DFT results

Crystal; Space group; Case; Method; Remark; Result
Fe3Ni3SbAs2; P-62m; -; HSE06 hybrid DFT; not the ground state; "DOS within ~0.4 eV of EF 0.212 states/eV per atom; DOS spin polarization near EF 19.90 %; largest on-site spin moment 3.395 Bohr magnetons"
IrLiAs₂O₆; R3; -; TM; doubtful: it relaxed to a cell whose proportions differ from the given one's by over 8%; heat of formation -1.20 eV atom⁻¹
GaCdNaTe₃; Cm; -; r2SCAN meta-GGA; -; heat of formation -0.63 eV atom⁻¹
Zn₇S₂Se₂Te₃; R3m; -; Stillinger-Weber (force field); without LO-TO splitting; highest phonon wavenumber at q = 0 (without LO–TO splitting) 417 1/cm
SrYCuSe3; Cmcm; -; r2SCAN meta-GGA; -; volume per atom 24.5 Å^3/atom
ordered AlP₀.₅Sb₀.₅; R3m; under biaxial strain of -4.5% in the (101̄0) plane; PET-OMAD-S+D3(BJ) (machine-learned potential); -; volume per atom 22.5 Å^3/atom
NiY₂Si; Amm2; -; DFT (PBEsol); -; bulk modulus B0 82 GPa
Bi₂Ag₂SeTe₃; C2/m; -; r2SCAN meta-GGA; -; theoretical minimum direct energy gap 0.216 eV
Al₂MgSe₄; I4̄2m; -; DFT (PBEsol); -; bulk modulus B0 39 GPa
Ga₃IrLa; I4mm; using the LaNiGa₃ cell parameters; r2SCAN meta-GGA; without LO-TO splitting; highest phonon wavenumber at q = 0 (without LO–TO splitting) 255 1/cm
GaCs₂Cl₅; I4mm; -; PET-OMAD-S (machine-learned potential); -; heat of formation -1.66 eV atom⁻¹
Sr2AlO3H; I4mm; -; SevenNet-0 (machine-learned potential); -; bulk modulus B0 87 GPa
Hf2CN4; P-3m1; -; HSE06 hybrid DFT; -; theoretical electronic band gap 3.54 eV
NiYB₂; Amm2; +2.25% strain applied along the [100] axis; r2SCAN meta-GGA; -; lowest optical-branch frequency at the BZ center (negative for an imaginary mode) 141.6 1/cm
AlSc₃O₆; P3̄m1; -; SevenNet-l3i5 (machine-learned potential); -; volume per atom 12.0 Å^3/atom
Fe₇MnN₂; I4/mmm; -; DFT (PBEsol); doubtful; bulk modulus B0 188 GPa